r²SCAN gives Zr₂GaSb₃ [#115] a zirconium electric field gradient (Vzz) of 1.32 ×10²¹ V/m², a zirconium electric field gradient (EFG) asymmetry parameter of 0.07, a magnitude of e²qQ/h at the Zr site of 5.62 MHz, a highest pure quadrupole resonance frequency of zirconium of 1.68 MHz, a gallium electric field gradient (Vzz) of -10.9 ×10²¹ V/m² and a gallium electric field gradient (EFG) asymmetry parameter of 0.00.

r²SCAN predicts that Mg₂VSbO₆ [#146] has a mean Bader basin volume V_Bader of Mg of 4.7 Å³, a mean Bader basin volume V_Bader of V of 8.0 Å³, a mean Bader basin volume V_Bader of Sb of 9.1 Å³ and a mean Bader basin volume V_Bader of O of 13.2 Å³.

r²SCAN+U predicts that Rb₂CeCu₃F₁₂ [#166] has an opposite-spin valence band edge below the VBM of 0.09 eV and a conduction band edge splitting ΔEc between spin channels of 0.00 eV.

r²SCAN+U gives Li₈CoO₆ [#185] a hole effective mass in the ab plane of 4.6 m0 and a hole mass parallel to the c-axis of 9.4 m0.

HSE gives BaPd₄O₈ [#166] a computed smallest direct band-gap energy Eg,dir of 1.38 eV.

r²SCAN gives LaRh₂Sn [#59] a real part of the relative permittivity at 633 nm of -2.3 and an imaginary part of the dielectric function at 633 nm of 19.

r²SCAN gives Cs₂TiW₃O₁₂ [#166] an electron occupation of the 2p subshell per oxygen atom of 4.9 and a normalized first moment of the occupied O 2p projected density of states about the VBM of -2.25 eV.

r²SCAN gives CuScTiS₄ [#74] an imaginary part of the dielectric constant due to interband transitions at 3 eV of 4.9 and an imaginary part of the dielectric constant due to interband transitions at 5 eV of 6.4.

r²SCAN+rVV10 predicts that Al₂Se₂S [#109] has a VB1–VB2 splitting of 0.00 eV.

r²SCAN+rVV10 gives Ca₃LaY₂Te₆ [#12] a CIELAB lightness of 44, a color coordinate a* of 2, a yellowness (b*) of -15 and a chroma C* of 15.

r²SCAN gives TaNb₃Ru₄ [#123] a CIELAB lightness of 79, a color coordinate a* of 2, a yellowness (b*) of -5 and a chroma C* of 5.

r²SCAN predicts that NbCoSn [#216] has an electronic band gap at the r2SCAN level without SOC of 1.17 eV.

HSE gives AcCuOS [P4/nmm] a computed electronic band gap of 2.82 eV.

r²SCAN+U predicts that CoFeAlO4 [P41] has a me* (DOS) of 13 m0, an electron effective density of states (Nc) at 300 K of 1.2e+21 per cm³, an energy distance to the next-lowest conduction band with the same spin orientation of 0.00 eV, a separation between Ec↑ and Ec↓ of 1.94 eV, a hole effective mass of 6.2 m0 and a mdh* of 6.1 m0.

r²SCAN predicts that CeB₂C₂ [#127] has a maximum ρλ over the transport axes of 26.7 ×10⁻¹⁶ Ω m².

r²SCAN+rVV10 gives C6H14Cl5MoN2O2 [P-1] an E_above_hull of 184 meV per atom, a cohesive energy per atom of 4.07 eV per atom and a volumetric mass density of 1.97 g/cm3.

r²SCAN gives W₃Al₄Ge₂ [#5] a real part of the relative permittivity at 633 nm of 13 and an imaginary part of the dielectric function at 633 nm of 17.

r²SCAN+rVV10 predicts that HgCdSe2 [P-4m2] has a computed smallest direct band-gap energy Eg,dir of 0.14 eV and a computed band gap in the presence of spin-orbit coupling of 0.00 eV.

r²SCAN predicts that Ba₄Bi₃ScO₁₂ [#229] has a volumetric mass density of 7.45 g/cm3.

r²SCAN predicts that MgCo₆SbAs₃ [#187] has a mean Bader basin volume V_Bader of Mg of 5.9 Å³, a mean Bader basin volume V_Bader of Co of 12.2 Å³, a mean Bader basin volume V_Bader of Sb of 17.4 Å³ and a mean Bader basin volume V_Bader of As of 18.4 Å³.

r²SCAN gives Ti₃Mo₂Rh [#123] (remark: metallic, and in good metals electrons carry most of the heat) a Wiedemann–Franz electronic thermal conductivity at 300 K of 29 W m⁻¹ K⁻¹, a bulk-to-shear modulus ratio of 4.53, a longitudinal sound velocity of 5.58 km/s, a speed of sound (transverse waves) of 2.31 km/s, an average sound velocity of 2.61 km/s, a Debye temperature TD of 313 K and a minimum lattice contribution to the thermal conductivity of 0.92 W m⁻¹ K⁻¹.

r²SCAN gives LaHfNbN₃ [#11] a volume-normalized absorption cross section of a small nanosphere in water (400–700 nm) of 13 μm²/μm³ and a volume-normalized absorption cross section of a small nanosphere in water (700–1350 nm) of 7.5 μm²/μm³.

r²SCAN+U gives Ra₂ScUO₆ [#225] an effective mass of electrons of 3.50 m0.

r²SCAN gives CaNiSi [#14] a stiffness coefficient c11 of 107 GPa, a stiffness coefficient c12 of 19.6 GPa, a stiffness coefficient c13 of 39.6 GPa, a stiffness coefficient c22 of 89.9 GPa, a stiffness coefficient c23 of 58.7 GPa and a stiffness coefficient c33 of 120 GPa.

r²SCAN+U gives AlCrV₂O₆ [#146] a mean Bader basin volume V_Bader of Al of 3.2 Å³, a mean Bader basin volume V_Bader of Cr of 7.7 Å³, a mean Bader basin volume V_Bader of V of 7.9 Å³ and a mean Bader basin volume V_Bader of O of 11.6 Å³.

r²SCAN+U gives CaLaFeWO₆ [#1] an electron effective mass at 3° from [110] of 1.6 m0, an electron effective mass at 6° from c* of 8.6 m0 and an electron effective mass at 6° from [11̄0] of 34 m0.

r²SCAN+rVV10 gives RbGdZnTe₃ [#63] an energy offset ΔE to the next same-spin valence band of 0.06 eV.

r²SCAN predicts that Cu₆Si [#166] has a formation enthalpy of -0.01 eV per atom.

HSE predicts that Li₄HoTm₃S₈ [#166] (remark: 4f levels left out) has a computed electronic band gap of 2.94 eV.

r²SCAN gives SrAg₂RuF₈ [#10] an effective mass of electrons of 45.00 m0.

r²SCAN gives NdNiGa₂ [#65] a formation enthalpy of -0.69 eV per atom.

r²SCAN predicts that SrCa₃F₈ [#221] has a volume per atom of 14.1 Å³ per atom.